Computed values

According to r2SCAN, A15 Ta3Sb has a shear modulus of elasticity of 92 GPa and a Young modulus of 238 GPa.
According to scattering in proportion to the density of states in r2SCAN with spin-orbit coupling, Cs2NiTe2 (space group Pbam) (temperature: 600, doping: 21) has a Seebeck coefficient at 600 K and an electron concentration of 10²¹ cm⁻³ with a scattering rate proportional to the density of states of -173 μV/K and a thermoelectric power for 10²¹ holes/cm³ at 600 K assuming a relaxation time inversely proportional to the density of states of 245 μV/K.
According to r2SCAN, the (102) face of Sr3BiF4 (space group P4/mmm) has a γ_surf of 0.50 J m-2.
At the r2SCAN+rVV10 level, RhTa9O24 (space group P1) shows a heat of formation of -2.96 eV per atom.
At the r2SCAN level, La2Ag2Ti3O10 (space group I4/mmm) shows a net magnetic moment μ of 0.00 Bohr magnetons per atom.
At the vdW-DF-cx level, HfNb3S8 (space group P2/m) shows a net magnetic moment μ of 0.00 Bohr magnetons per atom.
At the r2SCAN+rVV10 level, Dy9S8F11 (space group Imm2) (remark: 4f levels left out) shows a computed EP at the smallest direct gap of 0.04 eV.
According to r2SCAN, CaAgVO4 (space group Pnma) has a shear modulus of elasticity of 33 GPa and a Young modulus of 84 GPa.
According to r2SCAN+rVV10, barite-type anhydrous calcium sulfate (space group Pnma) has a heat of formation of -2.41 eV per atom. As measured, CaSO4 (Cmcm) has a formation enthalpy of -340.27 kcal/mol (298 K).
According to r2SCAN0, Na2HfF6 (space group P-3m1) has a net magnetic moment μ of 0.00 Bohr magnetons per atom.
At the G₀W₀@r2SCAN level, RbNa2CoV2O8 (space group P-3m1) (start: r²SCAN) shows a min. Eg^dir (G0W0, r2SCAN start) of 3.04 eV and a lowest direct bandgap relative to the fundamental bandgap (one-shot GW from r2SCAN) of 0.06 eV.
At the r2SCAN, for the best-conducting or the mean polarisation level, Sr3Ca2Ge (space group P4132) (wavelength: 633, thickness: 10) (remark: above a zero of ε1 at 4.11 eV that is too damped to count) shows a lowest plasmon energy (best-conducting or mean polarization) of 9.06 eV.
At the r2SCAN, Reuss's bound at 300 K level, Nd2CoGe2 (space group C2/m) shows a r2SCAN Reuss-averaged bulk modulus at room temperature of 66.1 GPa.
At the r2SCAN level, NbMo2Ga (space group P42/mmc) shows a crystallographic density Dx of 9.36 g/cm3, a ΔE vs. competing phases of 34 meV per atom, an E_coh of 5.35 eV per atom and an electronic DOS g(EF) of 0.50 per eV per atom.
According to r2SCAN+rVV10, monoclinic trinickel tetraselenide has a heat of formation of -0.34 eV per atom.
At the AMSET without the carriers' screening of phonons (r2SCAN's bands fitted to HSE06's, with spin-orbit coupling) level, CuHg2AlTe4 (space group I-42m) (temperature: 600, bands: hse06, carriers: electrons, doping: 19) shows an n-type carrier mobility at 600 K computed with AMSET of 332 cm²/Vs, a μe (AMSET, 600 K, second-best axis) of 353 cm²/Vs, a relative contribution of polar optical phonons to electron scattering in the pure crystal at 600 K of 96 %, a polar optical phonon scattering rate of electrons in the pure crystal at 600 K of 53.4 per ps, a μn from AMSET at 600 K and 10¹⁹ electrons/cm³ of 226 cm²/Vs and an electrical conductivity σ calculated with AMSET for 10¹⁹ cm⁻³ electron doping at 600 K of 363 S/cm.